Computed values

At the PBEsol ΔSCF on r²SCAN+rVV10 geometries level, a Hf atom (bonded to 4 I, and to 3 O of the surface) of intact adsorbed HfI4 on hydroxylated α-Al2O3(0001) slab carrying 15.3 bridging OH groups per square nanometer of surface (coverage 0.73 × 10¹⁴ cm⁻²) (remark: not checked against measurements; less sure for a transition metal in a compound) shows a hafnium 4f7/2 core-electron binding energy shift (ΔCEBE) from Hf bonded to 4 I in gaseous HfI4 of -2.09 eV.